transition-state theory on PBEsol run on single Cu adatom on C-covered Rh(111) (θ_C = 0.25 ML) (remark: not checked against measurements; the added element's arrangement is assumed) finished: rate constant k_hop(25 °C) per path, easiest direction = 100000 s⁻¹, rate constant k_hop(100 °C) per path, easiest direction = 3.2e+06 s⁻¹, rate constant k_hop(250 °C) per path, easiest direction = 1.7e+08 s⁻¹, rate constant k_hop(400 °C) per path, easiest direction = 1.5e+09 s⁻¹
CCSD(T)//PBE0-D3(BJ) run on gas-phase reaction TeI2 + H2O → TeI(OH) + HI (remark: not checked against measurements) finished: reaction enthalpy at 298 K = 96.5 kJ mol⁻¹
transition-state theory on RPBE//r2SCAN+rVV10 run on hydrogen-terminated Si(001)-2×1 surface with SB steps in the non-rebonded configuration, reaction SiHCl3(g) + H* → SiHCl2* + HCl(g) (exchange with a surface group; the two bonds swap partners) at a surface Si atom at a step's edge, A = 4.73 nm² per surface cell (remark: not checked against measurements) finished: decadic logarithm of the rate per available site in 1/s, from the gas phase over the barrier, at 1 Torr and 400 °C = -21.1, decadic logarithm of the rate per available site in 1/s, from the gas phase over the barrier, at 1 Torr and 600 °C = -15.8, decadic logarithm of the rate per available site in 1/s, from the gas phase over the barrier, at 1 Torr and 800 °C = -12.4, decadic logarithm of the rate per available site in 1/s, from the gas phase over the barrier, at 1 Torr and 1000 °C = -10.0
optB88-vdW//rev-vdW-DF2 run on COH(ads) → OH(ads) + C(ads) on mixed-terminated (Al/Rh) RhAl(110) (remark: not checked against measurements) finished: ΔE_r (each adsorbed species calculated separately) = 0.11 eV
rev-vdW-DF2 run on Zn-doped Cu(110) (one substitutional dopant, site 2.5 Å below the surface) (remark: this method missed its lab check on pure metals) finished: energy to replace one copper atom with zinc using the elemental solids as reservoirs = -0.24 eV, solute segregation energy (zero at the corresponding site 3.7 Å deep, negative where this site is more stable) = -0.03 eV
r2SCAN+rVV10 run on HF adsorbed on AlN(10-10) carrying a single NH2 on every top-layer Al and a single H on every top-layer N, coverage 1.08 per nm², reacted: split into F (unbound) and H (on N), 1 F-H bond opened finished: nonlocal dispersion contribution to the adsorption energy = -0.09 eV
LAK ΔSCF on r2SCAN geometries run on a-Ta2O5 between two TiN(001) contacts (5.2 extra O/nm²), O atom (bonded to 2 Ta at 1.83 to 2.02 Å with an angle of 139°; 4.0 Å into the amorphous Ta2O5 from the electrode's outer plane) in a stack (remark: atoms' shifts narrowly missed their lab check; one small model of the interface; the shift's zero is unsure by a few tenths of an eV) finished: O 1s XPS chemical shift referenced to the average binding energy of amorphous Ta2O5 sites 3 to 5.5 Å from the metal = 0.36 eV
r2SCAN-D4//ωB97X-D3(BJ) run on gas-phase reaction e + Si3Cl8 → SiCl3SiClSiCl3⁺ + Cl + 2e with rearrangement of the fragment ion, parent molecule: octachlorotrisilane (remark: not checked against measurements) finished: minimum energy thermochemically required for the reaction at 0 K = 11.91 eV
r2SCAN-D4//ωB97X-D3(BJ) run on loss of O⁻ from NiO(OH) on gas-phase electron attachment to leave neutral Ni(OH) (remark: not checked against measurements) finished: minimum energy thermochemically required for the reaction at 0 K = 2.92 eV
rev-vdW-DF2 run on free-standing 1T-HfSe2 monolayer with Te at the Se site (remark: not checked against measurements) finished: E_f^0 referenced to solid tellurium and solid selenium = 0.84 eV
harmonic transition-state theory on RPBE//rev-vdW-DF2 run on surface reaction Ti(CH3)Cl3* + SiCl3* ⟶ Ti(CH3)Cl2* + SiCl4* on the Si-terminated C54-TiSi2(111) slab (remark: only an estimate, as no saddle converged) finished: log₁₀(k_1/s⁻¹), forward step, per site with θ = 1 for each adsorbed reactant, T = 200 °C = -6.4, log₁₀(k_1/s⁻¹), forward step, per site with θ = 1 for each adsorbed reactant, T = 300 °C = -3.1, log₁₀(k_1/s⁻¹), forward step, per site with θ = 1 for each adsorbed reactant, T = 400 °C = -0.8
r2SCAN+rVV10//rev-vdW-DF2 run on HCl_ad on the mixed Co–Si termination of CoSi(100) already covered by Si adatoms at an areal density of 16.2 nm⁻², in-plane cell area 1.17 nm² (remark: the same calculation in rev-vdW-DF2 missed its lab check on clean surfaces; the surface itself rearranges; the layer rearranges into a lower form than its reference; the layer is metastable; the slab's lower magnetic state isn't used) finished: adsorption energy (negative values indicate binding) = -0.78 eV
ωB97M-V//ωB97X-D3(BJ) run on gaseous SiHCl3, name: trichlorosilane (TCS) finished: Cl 3p character of the vertically ionized orbital = 100 %, hole-orbital RMS radius (vertical ionisation) = 2.2 Å
DFT-PBEsol run on a 3-atom Au cluster on Ru(0001), with a quarter layer of O in hcp hollows (2×2), lowest form found, unreacted with the surface (remark: the same calculation in r2SCAN+rVV10 missed its lab check) finished: island binding energy per atom with respect to well-separated adatoms (> 0 if bound) = 0.15 eV, energy to remove one atom from the cluster as an isolated adatom = 0.27 eV, energy per atom relative to the bulk metal = 0.45 eV, cluster binding energy per atom with respect to atoms in vacuum (> 0 if bound) = 3.28 eV
hybrid DFT (HSE06) run on single F-for-O substitution in an amorphous oxide with cation composition In:Ga:Zn = 1:3:6, O site originally coordinated by two Ga (1.82, 1.83 Å) and one Zn (1.98 Å), Fermi level at the CBM, referenced to ½F2 and ½O2 (remark: a learned potential made the glass; not checked against measurements; one site in one model) finished: formation energy at charge +1 = 0.07 eV
r2SCAN+rVV10 run on polar orthorhombic Hf0.5Zr0.5O2 doped with 6.25% Al (cation-site basis) with both compensating (1.56%) and uncompensated (3.12%) vacancies on the O sites, fully relaxed, one Hf15Zr15Al2O61 SQS, uniform switching through the tetragonal P4_2/nmc structure finished: mean anion displacement relative to the cations = 0.521 Å, path-averaged Z* per anion = -2.11 e